bare TiN(100), RuO4 adsorbed on a full inhibitor layer of butyltrihydroxysilane (bound by Si(nBu)(OH)3 → SiC4H11O3* + ½ H2; 5.6 per nm²), 1.78 nm² cell by r2SCAN+rVV10 (remark: not checked against measurements) => molecular adsorption energy (negative if bound) -0.63 eV
a-Si₃N₄ with 4.3 NH₂/nm² and 4.3 NH/nm², tricarbonyl(trimethylenemethane)ruthenium adsorbed on a full inhibitor layer of pinacolborane (bound by HBpin + H* → BC6H12O2* + H2; 1.7 per nm²), 1.16 nm² cell, gas at 10 Pa by transition-state theory on HSE06-D3(BJ)//r2SCAN+rVV10 (remark: not checked against measurements; one patch of a glass that a learned potential made; the slab has a lower form; with estimated vibrations) => log10 of the equilibrium fractional coverage of the molecular (non-dissociated) precursor state at 250 °C, ignoring its reactions -9.0
bare Cu(110), reaction Ru(EtCp)2 → C14H17Ru* + H* (by C-H scission; Ru(EtCp)2 = bis(ethylcyclopentadienyl)ruthenium) at a full inhibitor layer of (dimethylamino)trimethylsilane (bound by SiMe3(NMe2) → SiC5H14N* + ½ H2; 1.9 per nm²), 1.08 nm² cell, gas at 10 Pa by transition-state theory on rev-vdW-DF2//r2SCAN+rVV10 (remark: not checked against measurements; assumes that the H is carried off; with estimated vibrations) => base-10 logarithm of the per-site net rate in s⁻¹ at 150 °C, assuming no competing reactions -15.1, base-10 logarithm of the per-site net rate in s⁻¹ at 250 °C, assuming no competing reactions -12.3, base-10 logarithm of the per-site net rate in s⁻¹ at 350 °C, assuming no competing reactions -10.5
F-terminated amorphous HfO₂ (6.7 F nm⁻²), reaction F* + HfCl4 → Cl* + HfFCl3, 1.19 nm² cell, gas at 10 Pa by transition-state theory on HSE06-D3(BJ)//r2SCAN+rVV10 (remark: r2SCAN+rVV10 missed its lab check on sticking probabilities; includes a rearrangement of the surface; one patch of a glass that a learned potential made; the product can fall back, so it assumes a further step that takes 1 s; the saddle may be that of another motion; the slab has a lower form) => base-10 logarithm of the per-site net rate in s⁻¹ at 150 °C, assuming no competing reactions -1.5, base-10 logarithm of the per-site net rate in s⁻¹ at 250 °C, assuming no competing reactions -0.6, base-10 logarithm of the per-site net rate in s⁻¹ at 350 °C, assuming no competing reactions 2.3, base-10 logarithm of the per-site net rate in s⁻¹ at 450 °C, assuming no competing reactions 3.8
hydroxylated α-cristobalite SiO₂(101) (4.9 single silanols/nm²), (1-ethyl-1,4-cyclohexadiene)(ethylbenzene)ruthenium adsorbed, 1.63 nm² cell, gas at 10 Pa by transition-state theory on rev-vdW-DF2//r2SCAN+rVV10 (remark: not checked against measurements) => log10 of the equilibrium fractional coverage of the molecular (non-dissociated) precursor state at 250 °C, ignoring its reactions -7.7
disordered RuO2 layer on Ru(0001), with 3.8 OH per nm² (a model of ruthenium's native oxide), reaction C2H3O2* → CH3* + CO2 at a full inhibitor layer of acetic acid (bound by AcOH + OH* → C2H3O2* + H2O; 3.8 per nm²), 1.57 nm² cell by r2SCAN+rVV10 (remark: a structure isn't fully relaxed; its electronic state is in doubt; one patch of a glass that a learned potential made) => Bader charge on the reacting O atom in the transition state -1.15 e
Si(110) with one H on each top Si atom versus amorphous SiO₂ with 4.1 OH per nm², initial uptake of tetrakis(ethylmethylamido)hafnium with no inhibitor, precursor at 10 Pa by transition-state theory on ωB97M-V//r2SCAN+rVV10 (no better than guessing on published processes) (remark: r2SCAN+rVV10 missed its lab check on sticking probabilities; first steps on ideal surfaces, not a film's selectivity; one patch of a glass that a learned potential made; the slab has a lower form; this approach missed its lab check on selectivity; uptake on H-terminated Si(110) may be too high; uptake on SiO2 may be too high) => uptake-rate ratio, H-terminated Si(110) over SiO₂, as log10, at 150 °C -8.8, uptake-rate ratio, H-terminated Si(110) over SiO₂, as log10, at 250 °C -8.4, uptake-rate ratio, H-terminated Si(110) over SiO₂, as log10, at 350 °C -8.1
wurtzite-structure (B4) CoO(0001) with 5.7 bridging OH per nm², standing in for the native oxide of cobalt, reaction O-H* + Ru(tmm)(CO)3 → O-Ru(CO)3(tmm·H)* (Ru(tmm)(CO)3 = tricarbonyl(trimethylenemethane)ruthenium) at a full inhibitor layer of aniline (bound by aniline + OH* → C6H6N* + H2O; 3.6 per nm²), less one molecule per cell,, 1.40 nm² cell, gas at 10 Pa by transition-state theory on rev-vdW-DF2//r2SCAN+rVV10 (remark: not checked against measurements; a higher saddle may lie on the way; an unconfirmed saddle; its electronic state is in doubt; other bonds change too; the product can fall back, so it assumes a further step that takes 1 s; this method nearly closes the oxide's gap; with estimated vibrations) => base-10 logarithm of the per-site net rate in s⁻¹ at 150 °C, assuming no competing reactions -15.7, base-10 logarithm of the per-site net rate in s⁻¹ at 250 °C, assuming no competing reactions -15.4, base-10 logarithm of the per-site net rate in s⁻¹ at 350 °C, assuming no competing reactions -15.1